corundum (Al2O3), Cr_Al center, charge +2, spin 1/2, about C1 symmetry, nucleus: O with 1 Cr at 1.78 Å and 3 Al at 1.92 to 2.16 Å, 1.78 Å from the atom with the most spin | DD-PBE0 on HSE06 geometries | Fermi contact hyperfine coupling a_iso of ¹⁷O 4.87 MHz | anisotropic ¹⁷O hyperfine coupling constant b (A∥ = a + 2b) -13.1 MHz | ¹⁷O quadrupole coupling constant -3.48 MHz | spin density integrated over the atom's Voronoi cell -0.024 electrons
substrate-free 1L-GaS with one adsorbed Pd atom | HSE | stable charge state at midgap Fermi level 0.00 e | most positive stable charge state 1 e | lowest stable charge state -1 e